compound, space group, case, functional, E_surf [J m⁻²]
Ga₂Ni₄Y₂Sr, #12, "(010) face, slab thickness = 8.1 Å", GGA-PBEsol, 1.5
YGe, #62, "(100) face, slab thickness = 3.9 Å", SevenNet-l3i5 (machine-learned potential), 1.2